First-principles data

r2SCAN meta-GGA gives AlB2-type zirconium boride a softest optical mode frequency at q = 0 (negative if unstable) of 453.8 cm^-1.

r2SCAN meta-GGA predicts that K3VO4 [I-42m] (+1% biaxial strain in the (001) plane) has a softest optical mode frequency at q = 0 (negative if unstable) of 57.78 cm^-1, a direction-averaged optical dielectric constant of 2.476, a direction-averaged n(0) of 1.574 and a Δn (ne − no) of -0.004.

HISS predicts that φ-AgIn2 [I4/mcm] (at 1 GPa) has a softest optical mode frequency at q = 0 (negative if unstable) of 55.44 cm^-1.

MACE-MPA-0 (machine-learned potential) gives monoclinic lead cadmium sulfide PbCd₃S₄ [No. 8] (+1% biaxial strain in the (100) plane) a softest optical mode frequency at q = 0 (negative if unstable) of 25.30 cm^-1.

PET-MAD-S 1.6 (machine-learned potential) predicts that rhombohedral In₂SiS [No. 166] has a softest optical mode frequency at q = 0 (negative if unstable) of 33.40 cm^-1.

DFT (PBEsol) predicts that trigonal SrNiSeO₆ [No. 149] has a softest optical mode frequency at q = 0 (negative if unstable) of 125.4 cm^-1.

r2SCAN meta-GGA predicts that tetragonal cadmium tin zinc telluride CdSnZn₂Te₄ [No. 82] (+1.5% uniaxial strain along [001], other dimensions held) has a softest optical mode frequency at q = 0 (negative if unstable) of 30.87 cm^-1.

DFT (PBEsol) predicts that orthorhombic lanthanum yttrium gallium germanide LaYGaGe [No. 38] has a softest optical mode frequency at q = 0 (negative if unstable) of 97.33 cm^-1, a λ of 0.458 and an average distance an electron travels between collisions at 300 K of 3.072 nm.

SevenNet-0 (machine-learned potential) predicts that cubic Mg₆SnPbNF [No. 216] has a softest optical mode frequency at q = 0 (negative if unstable) of -63.57 cm^-1.

PET-OMAD-S (machine-learned potential) gives tetragonal yttrium hafnium germanide YHfGe [No. 129] a softest optical mode frequency at q = 0 (negative if unstable) of 104.3 cm^-1.

DFT (PBEsol) predicts that orthorhombic hafnium zirconium vanadium nitride HfZr₂VN₄ [No. 47] has a softest optical mode frequency at q = 0 (negative if unstable) of 99.63 cm^-1.

r2SCAN meta-GGA predicts that orthorhombic cobalt aluminum boride Co₃Al₂B₂ [No. 65] has a softest optical mode frequency at q = 0 (negative if unstable) of 125.6 cm^-1.

MACE-MPA-0 (machine-learned potential) gives cubic Sc-Ag-Zn-Al compound ScAgZnAl [No. 216] (+1% biaxial strain in the (001) plane) a softest optical mode frequency at q = 0 (negative if unstable) of 111.9 cm^-1.

DFT (PBEsol) predicts that WNb5 [C2/m] (on the lattice of WMo5) has a softest optical mode frequency at q = 0 (negative if unstable) of 154.1 cm^-1.

SevenNet-0 (machine-learned potential) gives tetragonal iron cobalt nickel nitride FeCo₂NiN [No. 123] a softest optical mode frequency at q = 0 (negative if unstable) of 87.44 cm^-1.

PET-OMAD-S (machine-learned potential) gives Ir3Ga2Al [P4/mmm] a softest optical mode frequency at q = 0 (negative if unstable) of 72.32 cm^-1.

r2SCAN meta-GGA gives monoclinic ordered HgSe₀.₇₅Te₀.₂₅ [No. 8] a softest optical mode frequency at q = 0 (negative if unstable) of 13.47 cm^-1.

r2SCAN meta-GGA predicts that trigonal lanthanum silver cadmium antimonide LaAgCdSb₂ [No. 156] (at 2 GPa) has a softest optical mode frequency at q = 0 (negative if unstable) of 45.02 cm^-1.

HSE06 hybrid DFT gives hexagonal hafnium nickel germanide Hf₆NiGe₂ [No. 189] a softest optical mode frequency at q = 0 (negative if unstable) of 96.10 cm^-1.

HSE06 hybrid DFT predicts that theta-TaN [P-6m2] (+1.5% biaxial strain in the (10-10) plane, other dimensions held) has a softest optical mode frequency at q = 0 (negative if unstable) of 506.2 cm^-1.

N12 predicts that CdHg4Se5 [I-4] has a softest optical mode frequency at q = 0 (negative if unstable) of 25.50 cm^-1.

r2SCAN meta-GGA gives tetragonal Nb-Mo-Pd compound NbMoPd [No. 129] (+2% biaxial strain in the (001) plane, other dimensions held) a softest optical mode frequency at q = 0 (negative if unstable) of 95.63 cm^-1.

r2SCAN meta-GGA gives orthorhombic yttrium oxyorthogermanate [No. 36] (+1% biaxial strain in the (001) plane) a softest optical mode frequency at q = 0 (negative if unstable) of 85.82 cm^-1, a direction-averaged optical dielectric constant of 3.714 and a direction-averaged n(0) of 1.927. In experiments on unstrained Y2GeO5 (phase not stated), the refractive index is 1.848.

HSE06 hybrid DFT gives cubic Lu-Co-Ga compound LuCo₄Ga [No. 216] a softest optical mode frequency at q = 0 (negative if unstable) of 110.6 cm^-1.